Calculated properties

formula & system & functional & remark & binding energy (positive if bound) relative to interstitial H 5.0 Å into the Al0.25Ga0.75N (Fermi level at the VBM of Al0.25Ga0.75N) [eV] & binding energy (positive if bound) relative to interstitial H 5.0 Å into the Al0.25Ga0.75N (Fermi level at mid-gap of Al0.25Ga0.75N) [eV] & binding energy (positive if bound) relative to interstitial H 5.0 Å into the Al0.25Ga0.75N (Fermi level at the CBM of Al0.25Ga0.75N) [eV] \\
\hline
O on N's site with added H near the interface of Al2O3 on Al0.25Ga0.75N(0001) & 3.6 Å into the Al0.25Ga0.75N from interface 1, the Ga face, (0001), of Al0.25Ga0.75N against Al2O3 & HSE06 hybrid DFT & one site in one model; not checked against measurements & -0.22 & -0.22 & 1.02 \\